According to r2SCAN + SOC, conduction electrons in barium vanadium oxide Ba2V2O7 in P-1, No. 2 (remark: The electrons are so heavy that they may hop rather than move in bands, which the calculation assumes) has a thermopower at 900 K for a doping level of 1e+18 cm⁻³ of -832 uV/K, a thermopower at 900 K for a doping level of 1e+19 cm⁻³ of -633 uV/K, a thermopower at 900 K for a doping level of 1e+20 cm⁻³ of -435 uV/K and a thermopower at 900 K for a doping level of 1e+21 cm⁻³ of -236 uV/K.
At the HSE level, holes in Ba2PrSbO6 in Fm-3m, No. 225 shows a thermopower at 900 K for a doping level of 1e+18 cm⁻³ of 863 uV/K, a thermopower at 900 K for a doping level of 1e+19 cm⁻³ of 665 uV/K, a thermopower at 900 K for a doping level of 1e+20 cm⁻³ of 467 uV/K and a thermopower at 900 K for a doping level of 1e+21 cm⁻³ of 269 uV/K.
At the r2SCAN + SOC level, conduction electrons in zinc beryllium telluride ZnBeTe2 in I-42d, No. 122 shows a thermopower at 900 K for a doping level of 1e+18 cm⁻³ of -666 uV/K, a thermopower at 900 K for a doping level of 1e+19 cm⁻³ of -469 uV/K, a thermopower at 900 K for a doping level of 1e+20 cm⁻³ of -284 uV/K and a thermopower at 900 K for a doping level of 1e+21 cm⁻³ of -146 uV/K.
At the HSE06 + SOC level, holes in Cu3PO4 in I-42m shows a thermopower at 900 K for a doping level of 1e+18 cm⁻³ of 681 uV/K, a thermopower at 900 K for a doping level of 1e+19 cm⁻³ of 641 uV/K, a thermopower at 900 K for a doping level of 1e+20 cm⁻³ of 445 uV/K and a thermopower at 900 K for a doping level of 1e+21 cm⁻³ of 248 uV/K.
At the HSE06 + SOC level, holes in calcium beryllium arsenide CaBe2As2 in P-3m1, No. 164 shows a thermopower at 900 K for a doping level of 1e+18 cm⁻³ of 525 uV/K, a thermopower at 900 K for a doping level of 1e+19 cm⁻³ of 340 uV/K and a thermopower at 900 K for a doping level of 1e+20 cm⁻³ of 175 uV/K.
At the HSE06 + SOC level, conduction electrons in Ba2AgSbO6 in I4/m, No. 87 shows a thermopower at 900 K for a doping level of 1e+18 cm⁻³ of -827 uV/K, a thermopower at 900 K for a doping level of 1e+19 cm⁻³ of -629 uV/K, a thermopower at 900 K for a doping level of 1e+20 cm⁻³ of -430 uV/K and a thermopower at 900 K for a doping level of 1e+21 cm⁻³ of -231 uV/K.
According to r2SCAN + SOC, conduction electrons in ZnIn2SeS3 in P1, No. 1 has a thermopower at 900 K for a doping level of 1e+18 cm⁻³ of -438 uV/K, a thermopower at 900 K for a doping level of 1e+19 cm⁻³ of -246 uV/K and a thermopower at 900 K for a doping level of 1e+20 cm⁻³ of -94 uV/K.
According to HSE06 + SOC, holes in CsMo3Se3 in P63/m has a thermopower at 900 K for a doping level of 1e+18 cm⁻³ of -4 uV/K, a thermopower at 900 K for a doping level of 1e+19 cm⁻³ of -4 uV/K and a thermopower at 900 K for a doping level of 1e+20 cm⁻³ of -6 uV/K.
At the r2SCAN + SOC level, holes in BiMgTeO6 in P-31c (remark: The undoped crystal's own electrons and holes change the coefficient by 10 μV/K or more up to 10²¹ per cm³ at 300 K, up to 10²¹ at 600 K and up to 10²¹ at 900 K, and the second set's often at heavier doping and lower temperature too. Those values hang on the overlap, and on giving electrons and holes the same relaxation time. r2SCAN can close a real gap. HSE06 gives these bands no gap) shows a thermopower at 900 K for a doping level of 1e+18 cm⁻³ of 11 uV/K, a thermopower at 900 K for a doping level of 1e+19 cm⁻³ of 11 uV/K, a thermopower at 900 K for a doping level of 1e+20 cm⁻³ of 11 uV/K and a thermopower at 900 K for a doping level of 1e+21 cm⁻³ of 12 uV/K.
At the r2SCAN + SOC level, conduction electrons in palmierite-type Ba3(PO4)2 shows a thermopower at 900 K for a doping level of 1e+18 cm⁻³ of -752 uV/K, a thermopower at 900 K for a doping level of 1e+19 cm⁻³ of -553 uV/K, a thermopower at 900 K for a doping level of 1e+20 cm⁻³ of -356 uV/K and a thermopower at 900 K for a doping level of 1e+21 cm⁻³ of -167 uV/K.
At the r2SCAN+U + SOC level, conduction electrons in calcium tungsten oxide Ca2W3O8 in Cm, No. 8 shows a thermopower at 900 K for a doping level of 1e+18 cm⁻³ of -811 uV/K, a thermopower at 900 K for a doping level of 1e+19 cm⁻³ of -615 uV/K, a thermopower at 900 K for a doping level of 1e+20 cm⁻³ of -416 uV/K and a thermopower at 900 K for a doping level of 1e+21 cm⁻³ of -213 uV/K.
At the HSE06 + SOC level, holes in RbSb2(PO4)(SO4)2 in P-1, No. 2 shows a thermopower at 900 K for a doping level of 1e+18 cm⁻³ of 778 uV/K, a thermopower at 900 K for a doping level of 1e+19 cm⁻³ of 580 uV/K, a thermopower at 900 K for a doping level of 1e+20 cm⁻³ of 382 uV/K and a thermopower at 900 K for a doping level of 1e+21 cm⁻³ of 182 uV/K.
According to HSE06 + SOC, electrons in Ba2SiS4 in P21/m has a thermopower at 900 K for a doping level of 1e+18 cm⁻³ of -706 uV/K, a thermopower at 900 K for a doping level of 1e+19 cm⁻³ of -508 uV/K, a thermopower at 900 K for a doping level of 1e+20 cm⁻³ of -312 uV/K and a thermopower at 900 K for a doping level of 1e+21 cm⁻³ of -131 uV/K.
According to r2SCAN + SOC, electrons in Mg2Ir5B2As in P4/mbm (remark: The undoped crystal's own electrons and holes change the coefficient by 10 μV/K or more up to 10²¹ per cm³ at 300 K, up to 10²¹ at 600 K and up to 10²¹ at 900 K, and the second set's often at heavier doping and lower temperature too. Those values hang on the overlap, and on giving electrons and holes the same relaxation time. r2SCAN can close a real gap) has a thermopower at 900 K for a doping level of 1e+18 cm⁻³ of -6 uV/K, a thermopower at 900 K for a doping level of 1e+19 cm⁻³ of -6 uV/K, a thermopower at 900 K for a doping level of 1e+20 cm⁻³ of -5 uV/K and a thermopower at 900 K for a doping level of 1e+21 cm⁻³ of -2 uV/K.
At the HSE06 + SOC level, holes in Tl2SnAs2S6 in P-3 shows a thermopower at 900 K for a doping level of 1e+18 cm⁻³ of 792 uV/K, a thermopower at 900 K for a doping level of 1e+19 cm⁻³ of 594 uV/K, a thermopower at 900 K for a doping level of 1e+20 cm⁻³ of 396 uV/K and a thermopower at 900 K for a doping level of 1e+21 cm⁻³ of 198 uV/K.
At the r2SCAN + SOC level, electrons in Zn4Se3S in R3m shows a thermopower at 900 K for a doping level of 1e+18 cm⁻³ of -397 uV/K, a thermopower at 900 K for a doping level of 1e+19 cm⁻³ of -209 uV/K and a thermopower at 900 K for a doping level of 1e+20 cm⁻³ of -72 uV/K.
According to HSE06 + SOC, holes in trigonal Y2O2S has a thermopower at 900 K for a doping level of 1e+18 cm⁻³ of 731 uV/K, a thermopower at 900 K for a doping level of 1e+19 cm⁻³ of 533 uV/K, a thermopower at 900 K for a doping level of 1e+20 cm⁻³ of 336 uV/K and a thermopower at 900 K for a doping level of 1e+21 cm⁻³ of 147 uV/K.
According to HSE06 + SOC, holes in BaSeS2 in P-421m, No. 113 has a thermopower at 900 K for a doping level of 1e+18 cm⁻³ of 772 uV/K, a thermopower at 900 K for a doping level of 1e+19 cm⁻³ of 574 uV/K, a thermopower at 900 K for a doping level of 1e+20 cm⁻³ of 377 uV/K and a thermopower at 900 K for a doping level of 1e+21 cm⁻³ of 191 uV/K.
According to HSE06 + SOC, holes in Ag2Hf(PO4)2 in P-3, No. 147 (remark: The holes are so heavy that they may hop rather than move in bands, which the calculation assumes) has a thermopower at 900 K for a doping level of 1e+18 cm⁻³ of 859 uV/K, a thermopower at 900 K for a doping level of 1e+19 cm⁻³ of 660 uV/K, a thermopower at 900 K for a doping level of 1e+20 cm⁻³ of 462 uV/K and a thermopower at 900 K for a doping level of 1e+21 cm⁻³ of 262 uV/K.
At the HSE06 + SOC level, holes in Ba2Ca2BiPO in I4mm, No. 107 shows a thermopower at 900 K for a doping level of 1e+18 cm⁻³ of 46 uV/K, a thermopower at 900 K for a doping level of 1e+19 cm⁻³ of 252 uV/K and a thermopower at 900 K for a doping level of 1e+20 cm⁻³ of 141 uV/K.
At the HSE06 + SOC level, conduction electrons in Hg3Te2Cl2 in I213, No. 199 shows a thermopower at 900 K for a doping level of 1e+18 cm⁻³ of -660 uV/K, a thermopower at 900 K for a doping level of 1e+19 cm⁻³ of -462 uV/K, a thermopower at 900 K for a doping level of 1e+20 cm⁻³ of -268 uV/K and a thermopower at 900 K for a doping level of 1e+21 cm⁻³ of -104 uV/K.
According to r2SCAN + SOC, conduction electrons in barium tantalum oxide Ba2Ta2O7 in Cmcm, No. 63 has a thermopower at 900 K for a doping level of 1e+18 cm⁻³ of -724 uV/K, a thermopower at 900 K for a doping level of 1e+19 cm⁻³ of -526 uV/K, a thermopower at 900 K for a doping level of 1e+20 cm⁻³ of -330 uV/K and a thermopower at 900 K for a doping level of 1e+21 cm⁻³ of -151 uV/K.
According to HSE06 + SOC, electrons in SrCaZr2O6 in Cmmm has a thermopower at 900 K for a doping level of 1e+18 cm⁻³ of -648 uV/K, a thermopower at 900 K for a doping level of 1e+19 cm⁻³ of -450 uV/K, a thermopower at 900 K for a doping level of 1e+20 cm⁻³ of -258 uV/K and a thermopower at 900 K for a doping level of 1e+21 cm⁻³ of -98 uV/K.
At the r2SCAN + SOC level, holes in PbZrO3 in Pba2 shows a thermopower at 900 K for a doping level of 1e+18 cm⁻³ of 720 uV/K, a thermopower at 900 K for a doping level of 1e+19 cm⁻³ of 522 uV/K, a thermopower at 900 K for a doping level of 1e+20 cm⁻³ of 326 uV/K and a thermopower at 900 K for a doping level of 1e+21 cm⁻³ of 143 uV/K.
According to HSE06 + SOC, conduction electrons in barium magnesium antimonide Ba2Mg2Sb3 in C2/m, No. 12 has a thermopower at 900 K for a doping level of 1e+18 cm⁻³ of -81 uV/K, a thermopower at 900 K for a doping level of 1e+19 cm⁻³ of -363 uV/K, a thermopower at 900 K for a doping level of 1e+20 cm⁻³ of -210 uV/K and a thermopower at 900 K for a doping level of 1e+21 cm⁻³ of -58 uV/K.
According to HSE06 + SOC, conduction electrons in BaAg2GeSe4 in I222, No. 23 has a thermopower at 900 K for a doping level of 1e+18 cm⁻³ of -549 uV/K, a thermopower at 900 K for a doping level of 1e+19 cm⁻³ of -366 uV/K, a thermopower at 900 K for a doping level of 1e+20 cm⁻³ of -184 uV/K and a thermopower at 900 K for a doping level of 1e+21 cm⁻³ of -76 uV/K.
According to r2SCAN + SOC, conduction electrons in palladium arsenide PdAs2 in Pa-3, No. 205 (remark: The undoped crystal's own electrons and holes change the coefficient by 10 μV/K or more up to 10²¹ per cm³ at 300 K, up to 10²¹ at 600 K and up to 10²¹ at 900 K, and the second set's often at heavier doping and lower temperature too. Those values, of which some even have their sign reversed, hang on the overlap, and on giving electrons and holes the same relaxation time. r2SCAN can close a real gap. HSE06 gives these bands no gap) has a thermopower at 900 K for a doping level of 1e+18 cm⁻³ of 25 uV/K, a thermopower at 900 K for a doping level of 1e+19 cm⁻³ of 24 uV/K, a thermopower at 900 K for a doping level of 1e+20 cm⁻³ of 19 uV/K and a thermopower at 900 K for a doping level of 1e+21 cm⁻³ of -31 uV/K.
At the HSE06 + SOC level, conduction electrons in Sr2NCl in R-3m, No. 166 shows a thermopower at 900 K for a doping level of 1e+18 cm⁻³ of -675 uV/K, a thermopower at 900 K for a doping level of 1e+19 cm⁻³ of -477 uV/K, a thermopower at 900 K for a doping level of 1e+20 cm⁻³ of -283 uV/K and a thermopower at 900 K for a doping level of 1e+21 cm⁻³ of -115 uV/K.
According to r2SCAN + SOC, holes in SiSe2 in P21/c, No. 14 has a thermopower at 900 K for a doping level of 1e+18 cm⁻³ of 805 uV/K, a thermopower at 900 K for a doping level of 1e+19 cm⁻³ of 607 uV/K, a thermopower at 900 K for a doping level of 1e+20 cm⁻³ of 408 uV/K and a thermopower at 900 K for a doping level of 1e+21 cm⁻³ of 210 uV/K.
According to r2SCAN + SOC, holes in ordered In0.25Al0.75As in P-43m, No. 215 has a thermopower at 900 K for a doping level of 1e+18 cm⁻³ of 692 uV/K, a thermopower at 900 K for a doping level of 1e+19 cm⁻³ of 494 uV/K, a thermopower at 900 K for a doping level of 1e+20 cm⁻³ of 301 uV/K and a thermopower at 900 K for a doping level of 1e+21 cm⁻³ of 139 uV/K.
According to HSE06 + SOC, electrons in Rb2Si4O9 in P63/m has a thermopower at 900 K for a doping level of 1e+18 cm⁻³ of -529 uV/K, a thermopower at 900 K for a doping level of 1e+19 cm⁻³ of -333 uV/K and a thermopower at 900 K for a doping level of 1e+20 cm⁻³ of -152 uV/K.
At the r2SCAN + SOC level, conduction electrons in strontium boride SrB6 in Pm-3m, No. 221 (remark: The undoped crystal's own electrons and holes change the coefficient by 10 μV/K or more up to 10¹⁹ per cm³ at 300 K, up to 10²⁰ at 600 K and up to 10²⁰ at 900 K, and the second set's often at heavier doping and lower temperature too. Those values, of which some even have their sign reversed, hang on the gap, and on giving electrons and holes the same relaxation time. r2SCAN usually makes a gap too narrow. HSE06 gives these bands a gap of 0.41 eV) shows a thermopower at 900 K for a doping level of 1e+18 cm⁻³ of 4 uV/K, a thermopower at 900 K for a doping level of 1e+19 cm⁻³ of -7 uV/K and a thermopower at 900 K for a doping level of 1e+20 cm⁻³ of -91 uV/K.